{"compound": "BiHf₈Zr₇O₃₂", "space_group": "Cm", "method": "r²SCAN", "magnetic moment [μB/atom]": 0.00}
{"compound": "CaScHf3N5", "space_group": "C2/m", "method": "r²SCAN", "formation energy [eV/atom]": -1.96}
{"compound": "Mo3Te3S", "space_group": "R-3", "method": "rev-vdW-DF2", "formation energy [eV/atom]": -0.34}
{"compound": "(0001)-oriented PtAu₂ surface", "space_group": "P3̄m1", "system": "slab: large", "method": "r²SCAN", "adsorption energy of H by r2SCAN [eV]": 0.10, "adsorption energy of OOH by r2SCAN [eV]": 4.58, "adsorption energy of H less that of OOH by r2SCAN [eV]": -4.48}
{"compound": "CuHgBe₂GaTe₅", "space_group": "C222₁", "method": "HSE", "computed least direct gap [eV]": 1.63, "computed band gap with spin-orbit coupling [eV]": 1.38}
{"compound": "(101)-oriented Rb₄AsCl₃ surface", "space_group": "P2₁", "method": "r2SCAN+rVV10", "surface energy [J/m2]": 0.23}
{"compound": "ScTi5N4", "space_group": "P-1", "system": "(2-21) surface", "method": "GGA-PBEsol", "work function [eV]": 3.25}
{"compound": "Th₂Hf₃", "space_group": "Pbcm", "method": "r²SCAN", "formation energy [eV/atom]": 0.03}
{"compound": "In2Ga7AlAs10", "space_group": "P1", "method": "r2SCAN+rVV10", "volume [Å³/atom]": 23.5}
{"compound": "Li₆Cu₄Be₅Sn₄SiS₂₀", "space_group": "I4̄", "system": "copper-site nickel (NiCu)", "method": "the study of a defect (r2SCAN, along one configuration coordinate)", "width of the defect's emission band at half its height, at 300 K [eV]": 0.30, "defect's Huang-Rhys factor": 6.8}
{"compound": "(111)-oriented ordered Ta₀.₅Nb₀.₅Re surface", "space_group": "Fm3̄m", "method": "GGA-PBEsol", "surface energy [J/m2]": 3.65}
{"compound": "CeHf₆N₉", "space_group": "R3̄", "method": "GGA-PBEsol", "volume [Å³/atom]": 13.8}
{"compound": "WTcIr2", "space_group": "Ama2", "method": "r2SCAN, from the Fermi surface", "mean plasma frequency [eV]": 3.94}
{"compound": "Ba₂ZnGa₂N₄", "space_group": "P2₁/c", "method": "r²SCAN", "volume [Å³/atom]": 16.3}
{"compound": "Sc4Zr2Cu8Be12Zn3", "space_group": "I4/mmm", "method": "r²SCAN", "magnetic moment [μB/atom]": 0.00}
{"compound": "vanadium dioxide fluoride", "space_group": "P4/n", "method": "r2SCAN+rVV10", "volume [Å³/atom]": 15.6}
{"compound": "HgBe₃I₆", "space_group": "R3̄", "method": "HSE", "computed least direct gap [eV]": 3.41}
{"compound": "(001)-oriented copper monoxide surface", "space_group": "P1̄", "method": "r2SCAN+U+rVV10", "remark": "may be polar", "surface energy [J/m2]": 1.35}
{"compound": "alpha-quartz GeO2", "space_group": "P3221", "method": "r²SCAN", "density [g/cm³]": 4.26, "energy above competing phases [meV/atom]": 58, "cohesive energy [eV/atom]": 4.95, "observed": "density 4.228 g/cm³ (α-quartz type, 298 K), cohesive energy 4.9094 eV per atom (hexagonal, 0 K)"}
{"compound": "Mg13Al2O16", "space_group": "C2/m", "system": "(111) surface", "method": "r²SCAN", "remark": "may be polar", "surface energy [J/m2]": 1.29}
{"compound": "(011)-oriented BiTeSe₄ surface", "space_group": "P2/m", "method": "optB86b-vdW", "surface energy [J/m2]": 0.36}
{"compound": "NiSnF₈", "space_group": "Imm2", "method": "HSE", "computed band gap [eV]": 2.46}
{"compound": "K2Na13", "space_group": "P42/mnm", "system": "(210) surface", "method": "r²SCAN", "surface energy [J/m2]": 0.21}
{"compound": "Ag₄SiO₅", "space_group": "I4̄", "method": "r²SCAN", "formation energy [eV/atom]": -0.88}
{"compound": "Mo₂SiSe₂S₄", "space_group": "Cmm2", "method": "r2SCAN+rVV10", "formation energy [eV/atom]": -0.79}
{"compound": "CsScHf₃N₅", "space_group": "C2/m", "method": "r2SCAN+rVV10", "density [g/cm³]": 7.22, "energy above competing phases [meV/atom]": 11, "cohesive energy [eV/atom]": 6.72, "states at Fermi level [per eV per atom]": 0.14}
{"compound": "KNiIO6", "space_group": "P312", "method": "DD-RSH-CAM with spin-orbit coupling", "computed excess of the least direct gap over the band gap by DD-RSH-CAM [eV]": 0.05}
{"compound": "Si4O5(PO4)2", "space_group": "P1", "method": "HSE", "computed band gap [eV]": 7.33}
{"compound": "Hf₆Ti₂N₉", "space_group": "Immm", "method": "r²SCAN", "volume [Å³/atom]": 11.7}
{"compound": "Sr2CoMnSi2O10", "space_group": "P21/c", "method": "r²SCAN", "energy of a vacancy of O in a face [eV]": 0.54}
{"compound": "Ca16La7Sb8AsO48", "space_group": "P1", "method": "r2SCANh", "computed band gap [eV]": 4.64}
{"compound": "(310)-oriented ScTi₄C₅ surface", "space_group": "I4/m", "method": "r²SCAN", "surface energy [J/m2]": 1.70}